Calculated properties

When Sr3V2O8 (space group R-3m) (-1.5% biaxial strain in the (10-10) plane) is calculated with hybrid DFT (HSE06), the calculated energy band gap is 5.28 eV. In the lab, unstrained Sr3V2O8 (rhombohedral, R-3m) shows an optical gap of 3.85 eV (fundamental absorption boundary, optical absorption).

When ZrAl2Si (space group I-4m2, No. 119) is calculated with PBEsol+SOC, the N(E) within ~0.2 eV of EF is 0.229 states/eV per atom and the mean carrier speed at the Fermi energy is 4.050 10⁵ m/s.

We ran evGW@r²SCAN on K2SnBrI3 (space group Immm, No. 71) and found that its calculated energy band gap is 2.04 eV.

When wolframite-type InVO4 (space group P2/c) (-1.5% biaxial strain in the (100) plane) is calculated with r²SCAN+SOC, the calculated energy band gap is 2.07 eV.

We ran DFT (PBEsol) on LaAgNiZn (space group R3m, No. 160) and found that its bulk modulus K is 82 GPa.

We ran DFT (PBEsol) on delafossite PdCoO2 (space group R-3m, No. 166) (uniaxial ε_[0001] = +1.5%, ε⊥ = 0) and found that its E(ε) − E(0) is 3.870 meV atom⁻¹ and its stress along the uniaxial loading direction (positive for tension) is 8.117 GPa.

We ran DFT (LDA) on ordered RuAl0.25Ga0.75 (space group Im-3m, No. 229) and found that its heat of formation is -0.39 eV atom⁻¹.

We ran Stillinger-Weber (force field) on Hg5S2Te3 (space group R3m) and found that its atomic volume is 29.9 Å3/atom.

When Ge5SSeTe3 (space group Cm, No. 8) (-2% biaxial strain parallel to (001)) is calculated with hybrid DFT (HSE06), the lowest q = 0 optical phonon frequency ν_opt (minus sign if imaginary) is 42.20 cm^-1.

We ran hybrid DFT (HSE06) on AlLaZnIn2 (space group I4mm) and found that its N(E) within ~0.2 eV of EF is 0.218 states/eV per atom.

We ran hybrid DFT (HSE06) on Ti2WRh (space group P4/mmm, No. 123) and found that its atomic volume is 15.2 Å3/atom.

We ran N12 on TaHf2Mo3Al2 (space group C2, No. 5) and found that its N(E) within ~0.2 eV of EF is 1.159 states/eV per atom.

We ran MACE-MPA-0 (machine-learned potential) on V2Mo3 (space group R-3m) and found that its bulk modulus K is 280 GPa.

When RbCsS (space group P4/nmm) is calculated with SevenNet-0+D3(BJ) (machine-learned potential), the heat of formation is -1.07 eV atom⁻¹.

We ran DFT (LDA) on rhombohedral Sb2Te3 (space group R-3m) (+0.8% uniaxial strain along [1-100]) and found that its lowest q = 0 optical phonon frequency ν_opt (minus sign if imaginary) is 52.58 cm^-1.

When YLaInSn (space group F-43m, No. 216) (constrained to the CaLaInSn lattice) is calculated with hybrid DFT (HSE06), the lowest q = 0 optical phonon frequency ν_opt (minus sign if imaginary) is 86.82 cm^-1.